When ordered NaBr0.5Cl0.5 (P4/mmm, No. 123) is calculated with PBE, the static dielectric constant κ is 8.1.

When ordered In0.5Ga0.5S0.5Se0.5 (R3m, No. 160) is calculated with PBE+D3(BJ), the ΔHf is -0.53 eV per atom.

When CaF2 (Fm-3m) is measured, the surface energy is 0.45 J/m² (experimental). When the (010) surface of CaF2 (Pnma) (7.3 Å film) is calculated with PBEsol (remark: doubtful: it includes the strain energy of another functional's geometry), the surface energy per unit area is 0.64 J m-2.

We ran PET-MAD-S 1.6 (machine-learned potential) on the (110) surface of BeZnSe2 (I-42d) (9.7 Å film) and found that its surface energy per unit area is 0.49 J m-2.

When a neutral S vacancy (5-fold site) in a sheet of SrBiS2F (20-atom cell) is calculated with r2SCAN, the vertical height h between the lowest and highest atoms is 10.31 angstrom and the maximum host-atom displacement is 0.854 angstrom.

We ran PBEsol on the (111) surface of Li2O (Fm-3m) (10.5 Å film) and found that its calculated Eg^dir is 3.005 eV.

We ran PBE on MgMnRh4O8 (F-43m) and found that its ρ is 6.360 g cm⁻³, its mean nearest-neighbor separation is 2.046 angstrom, its a is 8.646 angstrom, its average distance from Mg to its 4 nearest neighbors is 2.033 angstrom and its average distance from Mn to its 4 nearest neighbors is 2.043 angstrom.

When a (001) film of ScN (about 14 Å thick, with Al for the outermost Sc) is calculated with PBE, the mean nearest-neighbor separation is 2.128 angstrom, the vertical height h between the lowest and highest atoms is 11.08 angstrom and the nearest-neighbour separation between a substitutional atom and the host film is 1.995 angstrom.

When Cd substituting for Ga (next to 1 Ga, 2 Se and 1 Te) in Ga3Te2Se (C2/m) (1 in 18) is calculated with PBE+D3(BJ) (remark: doubtful), the net spin magnetization integrated over the cell is 0.250 μB and the maximum local spin moment is 0.027 μB.

We ran PBE+D3(BJ) on a neutral vacancy on the Se sublattice (site 6 of 6) in ordered Bi2Se1.5Te1.5 (Pm, No. 6) (40-atom supercell, elemental reference states) and found that its formation energy E_f is 1.71 eV.

When HfSiO4 (Cmmm) is calculated with PBE, the a is 6.371 angstrom, the lattice parameter b is 6.563 angstrom and the lattice parameter c is 2.971 angstrom.

When bulk Si3N4 (γ, spinel, Fd-3m) is measured, the band gap is 5.05 eV. We ran r2SCAN on beta-Si3N4(0001) (P63/m, No. 176) (5.8-Å-thick slab) and found that its calculated Eg^dir is 2.793 eV.

We ran r²SCAN+rVV10 on a (001) film of AlN (slab thickness of about 10 Å) and found that its calculated Eg^dir is 3.771 eV.

When a (10-10) film of ZnTe (about 7 Å thick, with Se for the outermost Te) is calculated with AM05, the E_vac − E_VBM is 5.67 eV.

We ran r²SCAN+rVV10 on a sheet of 2H-WSSe (P63mc, No. 186) (thickness of 3 layers) and found that its hole effective mass (harmonic mean over directions) is 0.959 m_0.

When Sb4Se3Te3 (Cm) is calculated with rSCAN (remark: doubtful: it includes the strain energy of another functional's geometry), the ΔHf is 0.03 eV per atom.